DFT results

CsBe4P3 (P4/mmm) | AK13 | mean electron mass: 0.33 electron masses
BeMgSnSiP4 (I-4) | DFT (LDA) | mean electron mass: 0.30 electron masses
KSr2SbO (P4/mmm) | DFT (PBEsol) | mean electron mass: 0.14 electron masses
ordered Sn0.2Si0.8C (I-4m2) | DFT (PBEsol) | mean electron mass: 0.29 electron masses
Ca2Cd3ZnO6 (C2) | DFT (r2SCAN) | mean electron mass: 0.35 electron masses
Ca6Se3S2 (C2/m) | mTASK (remark: doubtful) | mean electron mass: 0.63 electron masses
Ca2GaSbO6 (C2/m) | DFT (PBEsol) | mean electron mass: 0.42 electron masses
Ag2HgSiS2Se2 (C2) | DFT (r2SCAN) | mean electron mass: 0.16 electron masses
AgBC4P2N2 (Cmm2) | AM05 (remark: doubtful) | mean electron mass: 3.02 electron masses
Ca2ZrTiN4 (P4mm) | DFT (r2SCAN) (remark: doubtful) | mean electron mass: 0.37 electron masses
MgCdZn2Te2S2 (P2) | DFT (PBEsol) | mean electron mass: 0.13 electron masses
LaNbS4 (P2/c) | r2SCAN+D3(BJ) | mean electron mass: 1.19 electron masses
AgBS2 (I-42d) | DFT (PBEsol) | mean electron mass: 0.36 electron masses
KInSe2 (P-3m1) | DFT (r2SCAN) | mean electron mass: 0.17 electron masses
SnBiO2Cl (I4mm) | DFT (LDA) | mean electron mass: 0.25 electron masses
Ba2CaMg6Sb6 (P-31m) | DFT (PBEsol) | mean electron mass: 0.31 electron masses
YGaI4 (C2/m) | rVV10 (remark: doubtful) | mean electron mass: 0.82 electron masses
B6Sb5P (P31m) | DFT (PBEsol) | mean electron mass: 0.30 electron masses
KNa3Te2 (P-4m2) | AM05 | mean electron mass: 0.24 electron masses
Cd2MgZn3S2Se4 (P1) | r2SCAN+D4 | mean electron mass: 0.15 electron masses
Be2SnGeSb2As2 (C2) | hybrid DFT (HSE06) | mean electron mass: 0.19 electron masses
KBrCl2 (P63/mmc) | DFT (PBEsol) | mean electron mass: 1.10 electron masses
Cs2CaCd2S4 (C2/m) | DFT (PBEsol) | mean electron mass: 0.27 electron masses
RbCdTlCl6 (P312) | DFT (r2SCAN) | mean electron mass: 1.06 electron masses
Zn2SCl2 (P-3m1) | DFT (LDA) | mean electron mass: 0.34 electron masses
LuInW2O8 (P-3m1) | DFT (r2SCAN) (remark: doubtful) | mean electron mass: 1.33 electron masses
SrSn5Te6 (C2/m) | mTASK (remark: doubtful) | mean electron mass: 0.14 electron masses
RbKBi2F8 (C2/m) | AM05 (remark: doubtful) | mean electron mass: 1.30 electron masses
Ca2MgSe3 (Cc) | DFT (r2SCAN) | mean electron mass: 0.29 electron masses
BaAl2S2Se2 (Cccm) | DFT (LDA) (remark: doubtful) | mean electron mass: 0.67 electron masses
Ag3TlBi2O6 (C2/m) | r2SCAN+D4 | mean electron mass: 0.73 electron masses
BaPbHf2O6 (Imm2) | MS-B86bl | mean electron mass: 0.42 electron masses